Relaxed structures from a DFT study of the aqueous equilibrium [Ca(H3SiO4)(H2O)6]⁺ ⇌ [Ca(H2SiO4)(H2O)6] + H⁺; ligand, in any protonation state: silicate

They can include metastable forms and fragments. Learned potentials proposed many of the starting structures.

A dissolved species (1 Ca, 16 H, 11 O and 1 Si atoms, singlet), relaxed in B3LYP-D4 in a continuum of water:
29
pbc="F F F"
Ca 0.163 -0.756 -0.409
O 0.728 1.295 1.09
Si -0.447 2.297 1.468
O -1.794 1.539 2.011
O -0.126 3.396 2.666
O -0.793 3.143 0.058
O 1.919 -2.448 -0.762
O -1.988 -0.609 0.576
O 0.887 -1.121 1.979
O 2.2 0.63 -0.926
O -0.742 1.096 -1.78
O -1.027 -2.991 0.236
O -0.307 -1.617 -2.635
H -1.945 0.666 1.492
H 0.611 4.006 2.519
H -1.542 3.757 0.08
H 2.848 -2.189 -0.666
H 1.843 -3.288 -0.283
H -2.717 -0.428 -0.034
H 1.788 -1.432 2.148
H 0.944 -0.123 1.92
H 3.077 0.311 -0.666
H 1.841 1.123 -0.132
H -0.268 1.319 -2.595
H -0.793 1.936 -1.266
H -1.451 -3.468 -0.492
H -1.641 -2.222 0.449
H -0.235 -2.555 -2.87
H -1.033 -1.27 -3.175

A dissolved species (1 Ca, 14 H, 10 O and 1 Si atoms, singlet), relaxed in B3LYP-D4 in a continuum of water:
26
pbc="F F F"
Ca 0.24 -0.106 0.817
O 0.48 1.005 -1.248
Si -0.654 0.913 -2.353
O -2.155 1.19 -1.753
O -0.548 1.964 -3.631
O -0.578 -0.65 -2.975
O -1.43 -1.205 2.418
O -1.995 0.709 0.788
O 2.551 -0.173 -0.294
O 1.619 -1.408 2.315
O -0.393 -1.979 -0.572
O 0.899 1.747 2.19
H 2.584 -1.487 2.278
H -2.18 1.548 1.235
H 0.634 2.662 2.007
H 2.829 -1.001 -0.712
H -0.443 -1.733 -1.526
H -1.925 -0.469 1.938
H -2.178 1.019 -0.742
H -1.248 -0.898 -3.63
H 0.235 1.891 -4.195
H 1.954 0.283 -0.953
H -1.42 -0.953 3.353
H 1.35 -1.822 3.149
H 1.76 1.812 2.631
H 0.012 -2.858 -0.536

A dissolved species (1 Ca, 14 H, 10 O and 1 Si atoms, singlet), relaxed in B3LYP-D4 in a continuum of water:
26
pbc="F F F"
Ca -0.558 -0.166 -0.528
O 1.456 -0.681 0.471
Si 2.006 0.066 1.783
O 3.548 0.683 1.497
O 2.289 -0.989 3.058
O 0.985 1.194 2.307
O 0.856 -2.084 -1.59
O -0.144 0.57 -2.787
O -1.289 -0.018 1.814
O -2.045 -2.056 -0.663
O 0.095 2.131 0.03
O -2.718 0.93 -0.897
H 3.648 1.145 0.652
H 2.851 -1.749 2.851
H 1.386 -1.707 -0.83
H 1.364 -1.884 -2.39
H 0.101 -0.005 -3.528
H -0.531 1.363 -3.188
H -2.067 0.512 2.041
H -0.486 0.491 2.164
H -2.836 -2.154 -0.11
H -1.715 -2.957 -0.806
H -0.58 2.816 0.139
H 0.452 1.936 0.961
H -3.277 0.721 -1.661
H -2.791 1.891 -0.788

A dissolved species (1 Ca, 12 H, 9 O and 1 Si atoms, singlet), relaxed in B3LYP-D4 in a continuum of water:
23
pbc="F F F"
Ca 0.606 0.568 -0.015
O -1.583 0.324 0.383
Si -2.395 -0.932 -0.191
O -2.197 -1.271 -1.74
O -1.841 -2.24 0.766
O -4.046 -0.82 0.108
O 0.139 -0.344 -2.178
O 0.781 2.691 -1.101
O 0.983 1.745 2.036
O 3.001 0.389 -0.203
O 0.814 -1.681 0.851
H 3.553 -0.372 0.036
H -0.812 -0.765 -2.088
H -2.102 -3.117 0.452
H 1.268 -1.911 1.674
H 1.836 1.989 2.426
H 1.03 3.541 -0.708
H -4.281 -0.574 1.014
H 0.699 -1.019 -2.586
H 0.321 1.921 2.722
H -0.111 -2.032 0.934
H 3.614 1.062 -0.537
H 0.723 2.85 -2.056

A dissolved species with 12 outer waters (1 Ca, 40 H, 23 O and 1 Si atoms, singlet), relaxed in B3LYP-D4 in a continuum of water:
65
pbc="F F F"
Ca -0.708 -1.043 -0.441
O 0.274 0.94 0.366
Si -0.666 2.146 0.837
O -1.885 1.595 1.809
O 0.104 3.348 1.668
O -1.317 2.867 -0.505
O 1.596 -2.032 -0.38
O -2.745 -0.499 0.62
O -0.385 -1.892 1.892
O 1.906 1.368 -1.746
O -1.754 0.593 -2.049
O -1.641 -3.333 -0.571
O -0.161 -1.764 -2.805
H -2.296 0.732 1.407
H 0.627 3.091 2.472
H -1.981 3.588 -0.342
H 2.201 -1.759 -1.11
H 1.459 -3.006 -0.469
H -3.422 -0.151 0.023
H -0.021 -2.787 1.961
H 0.288 -1.309 2.314
H 2.5 0.588 -1.792
H 1.329 1.223 -0.945
H -1.183 0.731 -2.832
H -1.751 1.466 -1.597
H -2.061 -3.475 -1.452
H -2.37 -3.36 0.101
H 0.592 -2.373 -2.842
H 0.104 -0.981 -3.348
O -3.583 -2.869 1.268
H -3.32 -3.055 2.182
H -3.296 -1.905 1.092
O 3.481 -1.648 1.559
H 2.778 -1.879 0.897
H 3.601 -2.445 2.098
O 0.763 -4.639 -0.368
H 0.894 -5.207 -1.142
H -0.166 -4.31 -0.442
O 1.543 2.456 3.798
H 1.658 1.537 3.445
H 2.434 2.838 3.812
O -4.05 3.195 2.174
H -3.257 2.601 2.114
H -4.014 3.575 3.065
O 5.466 -1.066 -0.258
H 4.85 -1.318 0.473
H 6.077 -1.814 -0.343
O 1.494 0.035 2.569
H 2.304 -0.466 2.334
H 1.137 0.386 1.701
O -0.881 5.904 1.628
H -0.271 6.457 1.116
H -0.454 5.013 1.662
O 3.44 -0.952 -2.073
H 3.681 -1.226 -2.97
H 4.265 -1.016 -1.526
O 0.369 0.679 -3.835
H 0.983 1.025 -3.128
H 0.685 1.02 -4.684
O -3.038 4.864 0.196
H -2.338 5.368 0.673
H -3.499 4.363 0.91
O -2.451 -3.262 -3.208
H -2.279 -4.039 -3.76
H -1.637 -2.713 -3.273

A dissolved species with 12 outer waters (1 Ca, 38 H, 22 O and 1 Si atoms, singlet), relaxed in B3LYP-D4 in a continuum of water:
62
pbc="F F F"
Ca -0.478 -0.324 -0.904
O 1.484 -0.518 0.31
Si 1.792 0.195 1.73
O 3.366 0.799 1.666
O 1.825 -0.886 2.993
O 0.711 1.328 2.075
O 0.724 -2.035 -2.34
O 0.108 0.603 -3.103
O -1.458 -0.193 1.339
O -1.828 -2.369 -0.819
O -0.165 2.086 -0.281
O -2.698 0.56 -1.544
H 3.621 1.072 0.764
H 2.339 -1.717 2.841
H 1.371 -2.513 -1.77
H 1.258 -1.473 -2.924
H -0.675 0.627 -3.689
H 0.5 1.5 -3.078
H -2.274 0.307 1.534
H -0.75 0.357 1.761
H -2.733 -2.144 -0.505
H -1.956 -2.706 -1.728
H -1.038 2.53 -0.215
H 0.17 1.952 0.661
H -2.784 0.526 -2.522
H -2.841 1.487 -1.248
O 3.29 0.756 -1.308
H 2.603 0.232 -0.824
H 2.795 1.519 -1.671
O -3.176 1.846 2.313
H -4.001 1.854 2.821
H -2.443 1.975 2.969
O -0.118 -0.574 4.976
H 0.574 -0.733 4.295
H -0.477 0.305 4.739
O 3.41 -3.058 2.341
H 3.126 -3.125 1.403
H 4.194 -2.461 2.314
O -2.365 -0.07 -4.207
H -2.858 0.048 -5.032
H -2.174 -1.035 -4.133
O -4.257 -1.207 -0.129
H -3.849 -0.493 -0.676
H -5.031 -1.502 -0.631
O -0.974 1.96 3.926
H -0.25 1.773 3.238
H -0.715 2.774 4.38
O 2.523 -2.801 -0.359
H 2.172 -1.894 -0.061
H 3.379 -2.617 -0.773
O -2.798 2.926 -0.147
H -3.03 2.641 0.772
H -3.184 3.806 -0.272
O 5.324 -1.039 2.334
H 5.965 -1.043 1.607
H 4.668 -0.341 2.091
O -1.622 -2.684 -3.637
H -1.666 -3.439 -4.242
H -0.683 -2.617 -3.35
O 1.522 2.801 -2.228
H 1.623 3.749 -2.395
H 0.914 2.713 -1.448
